| Formula | Case | Theory | Remark | Initial-state O 1s binding-energy shift (relative to its element's mean in the defect-free film) [eV] | Initial-state O 1s binding-energy shift (relative to the same atom without the defect) [eV] |
|---|---|---|---|---|---|
| amorphous InGaZnO₄ cooled from the melt at 270 K/ps | O atom (bonded to 2 In and 1 Zn; 3.15 Å from the defect) at an O vacancy holding one H (charge -1; as H on metal; the missing O was bonded to 2 In and 1 Zn; nearest metals In at 1.9 Å, In at 2.0 Å, In at 2.6 Å, Ga at 3.2 Å and Ga at 3.3 Å) | r2SCAN | not checked against measurements; a learned potential made the glass; metals trap two of the electrons, and in HSE06 such forms are almost never as stable as charge +1; includes a lasting rearrangement of the glass; without the cell's charged background, about 0.2 eV higher per unit of positive charge; with the core hole its sign may differ | -0.34 | 0.15 |